Simulation summary

formula & symmetry & case & method & remark & result \\
\hline
loss of NiPr2 from SiH3(NiPr2) to give SiH3 in the gas phase & - & - & PBE0-D3(BJ)//ωB97X-D3(BJ) & not checked against measurements & ΔE_diss(0 K) 3.54 eV \\
β-phase Si3N4 (0001) surface with areal densities of 6.0 NH2/nm² and 6.0 NH/nm² & - & band of the Mo-N stretch of N bonded to Mo and Si (mixed with the Si-N stretch of N bonded to Mo and Si; one mode per cell) at the reacting site after the step N-MoCl4* + NH3 → N-MoCl3(NH2)* + HCl (earlier: MoCl5 binds at N-H and loses Cl as HCl; one surface proton had also moved), in-plane cell area of 1.5 nm² & r2SCAN+rVV10 & such values missed their lab check in r2SCAN+rVV10; the product may have lower forms & harmonic vibrational wavenumber ν̃ 1076 cm⁻¹; harmonic frequency of the deuterated isotopologue (D replacing H) 1093 cm⁻¹ \\
the gas-phase dissociation ScH(NHMe)2⁺ (rearranged) → ScH(NHMe)⁺ + NHMe & - & - & ωB97M-V//ωB97X-D3(BJ) & not checked against measurements & ΔE of dissociation at 0 K 3.45 eV \\
amorphous Ga2O3 (a-Ga2O3) & - & O atom (neighbours Ga at 1.78 Å (which has 3 O), Ga at 1.92 Å (5 O), Ga at 1.94 Å (5 O); 3.02 Å from the defect) at an O vacancy holding one H (charge 0; as H on metal; the missing O was bonded to 3 Ga; nearest metals Ga at 1.1 Å, Ga at 1.8 Å, Ga at 3.0 Å, Ga at 3.5 Å and Ga at 3.7 Å) & LAK on r2SCAN geometries & not checked against measurements; a learned potential made the glass; this form is never the stable one in HSE06 & A_iso(¹⁷O) -49.6 MHz; ¹⁷O HFC tensor principal value of least magnitude -35.2 MHz; ¹⁷O hyperfine tensor eigenvalue of second-largest magnitude -35.8 MHz; ¹⁷O hyperfine principal value (largest in magnitude) -77.9 MHz \\
electron-attachment-induced cleavage of vapor-phase NH2I into neutral NH2 and the atomic iodine anion & - & - & r2SCAN-D4//ωB97X-D3(BJ) & not checked against measurements & thermochemical threshold at 0 K -1.30 eV \\
Me2AlCl on bare Pd(111) & - & non-dissociative adsorption, θ = 0.95 nm⁻² & RPA@PBEsol//r2SCAN+rVV10 & not checked against measurements; partly dissociated, with a bond stretched by over 18%; counts from the monomer, though the vapour can be largely dimers & ΔE_ads (negative means binding) -1.68 eV \\
dissociative ionization of gaseous RuF2(NH2) by electron impact to give RuF2 + NH2⁺ + 2 e⁻ & - & - & PBE0-D3(BJ)//ωB97X-D3(BJ) & not checked against measurements; a ground state's spin is unsure & thermochemical threshold at 0 K 13.16 eV \\
Te_Mo in free-standing monolayer 2H-MoTe2 & - & - & hybrid DFT (HSE06) & such values missed their lab check & transition level ε(-/0) measured from the VBM 0.82 eV; transition level ε(-/0) measured down from the CBM 0.75 eV; ε(0/-1) − E_vac -4.39 eV \\
zinc-blende CdTe & F-43m, #216 & H in an interstitial position (H_i), charge -1, C2v symmetry, local vibrational mode: the 2nd highest of 3 & PBEsol at r2SCAN's lattice & - & harmonic frequency calculated in the 64-atom host supercell with one k-point 815 cm⁻¹ \\
amorphous In-Ga-Zn oxide (In:Ga:Zn = 3:1:1) & - & O atom (bonded to 3 In and 1 Zn at 1.95 to 2.47 Å), defect-free, quenched sample 1 & HSE06 on r2SCAN geometries & such values missed their lab check; a learned potential made the glass & nuclear quadrupole coupling constant C_Q of ¹⁷O 2.45 MHz \\
the gas-phase dissociation Ru(MeCp)(dmpd) → Ru(dmpd) + MeCp & - & dmpd: 2,4-dimethylpentadienyl & r2SCAN-D4//ωB97X-D3(BJ) & not checked against measurements & ΔE_diss(0 K) 5.16 eV \\
hydroxylated hexagonal La2O3(0001) surface at a coverage of 10.0 OH nm⁻² & - & C atom (in C3H9Si; bonded to 3 H and Si; one of 3 alike) of the adsorbed product of the step O-H* + SiMe3(NMe2) → O-SiMe3* + HNMe2, adsorbed at an areal density of 0.83/nm² & r2SCAN ΔSCF on r2SCAN+rVV10 geometries & not checked against measurements; one of several forms of this termination; the surface is metastable, as it has a lower form; the product may have lower forms & C 1s BE shift (initial-state only, vs. C bound to 3 H and Si in TMSDMA gas) -0.44 eV \\
splitting of chemisorbed C2H4 into adsorbed CH2CH and a hydrogen adatom on Al-terminated θ-CuAl2(001) & - & - & r2SCAN+rVV10//rev-vdW-DF2 & not checked against measurements & ΔE of reaction with adsorbates at infinite separation 0.23 eV \\
K interstitial in a-Zr2Al2O7 & - & charge +1, Fermi level at the gap centre, ⟨lowest-energy site⟩ averaged over the simulation cells & r2SCAN+rVV10 on r2SCAN geometries & not checked against measurements; a learned potential made the glass & heat of solution relative to bulk K -0.95 eV; incorporation energy relative to an isolated K atom -1.87 eV \\
gaseous N,N'-di-tert-butylacetamidine (HtBu-amd) & - & C atom (bonded to 3 H and C; C-C 1.53 Å; the 2nd highest in binding energy of 3 such; one of 3 alike), isolated-molecule calculation & HSE06 ΔSCF on r2SCAN+rVV10 geometries & - & vacuum-referenced C 1s core-level binding energy calibrated against one experimental peak 289.93 eV; C 1s XPS peak shift in binding energy, referenced to C with 4 bonded H neighbours in CH4 vapour -0.91 eV \\
surface reaction AlHCl* → AlCl* + H* on the Al-terminated γ-TiAl(110) surface & - & - & harmonic transition-state theory on r2SCAN+rVV10//rev-vdW-DF2 & the same calculation in rev-vdW-DF2 missed its lab check on barriers; no saddle was found on the path; the slab's lower magnetic state isn't used & log10 k_fwd (s⁻¹) at 200 °C 12.7; log10 k_fwd (s⁻¹) at 300 °C 12.9; log10 k_fwd (s⁻¹) at 400 °C 13.1; log10 of the backward rate constant in site⁻¹ s⁻¹ at 300 °C and unit coverages 7.9 \\